Calculated properties

Q: What does PBEsol+DMFT give for CaTi2O4 (space group Cmcm)?
A: The largest long-lived d-shell local moment in the paramagnetic state is 0.228 μ_B and the largest equal-time local magnetic moment of any d shell is 1.336 μ_B.

Q: What does DFT (r2SCAN) give for a neutral platinum-site vacancy ($\mathrm{v_{Pt}}$) (site 4 of 5) in VCoPt$_{14}$ (space group P4/mmm) (periodic cell with 32 atoms)?
A: The density of states within about 0.4 eV of the Fermi energy is 1.034 states/eV per atom, the electron spin polarization in an energy window around E$_F$ is -7.15 %, the total magnetic moment per cell is 5.508 μ_B and the maximum site-projected spin moment is 2.300 μ_B.